Computed values

| crystal | symmetry | case | theory | remark | IP [eV] |
|---|---|---|---|---|---|
| (11-20)-oriented Al2PAs surface | #160 | 5.9 Å film | RPBE | - | 5.37 |
| lonsdaleite (C) | P63/mmc | (10-11) surface, 12.5 Å film, hydrogen-capped | PBE+D3 | - | 3.06 |
| (110)-oriented zinc blende CdO surface | - | 10.8 Å film | PBE+D3 | - | 5.71 |
| (100)-oriented HfO2 surface | #137 | 3.6 Å film | HSE03 | - | 6.90 |
| ZnTe | - | thin film exposing the (10-10) face, about 11 Å thick, with Se for the outermost Te | HSE06@PBE | - | 5.92 |
| CdPbSeTe | P3m1 | (11-20) surface, 6.9 Å film | GGA-PBEsol | - | 5.01 |
| Ga2SeS | #156 | nanosheet, 2 layers | PBE+D3(BJ) | doubtful | 5.95 |
| Mo2NbTaO11 | #160 | nanosheet, 2 layers | PBE+D3(BJ) | doubtful | 8.75 |
| MoSTe | P-3m1 | sheet, 5 layers | optB86b-vdW | doubtful | 3.81 |
| (100)-oriented CdSb2 surface | #33 | 11.3 Å film | GGA-PBE | - | 4.40 |
| (110)-oriented chalcopyrite GaAgS2 surface | - | 12.0 Å film | rev-vdW-DF2 | - | 6.17 |
| (11-20)-oriented Al2InN2As surface | #156 | 5.2 Å film | GGA-PBEsol | - | 4.83 |